First-principles data

Task: estimate the rev-vdW-DF2 result for CH3O on I-precovered Mo(110) (5.3 I/nm²) (1.12 nm² cell) (remark: the layer rearranges into a higher form than its reference, and a lower one may exist).
Answer: smallest bond length between O of the adsorbate and Mo of the surface 2.10 Å, adsorbate C–H bond length 1.10 Å and adsorbate C–O bond length 1.44 Å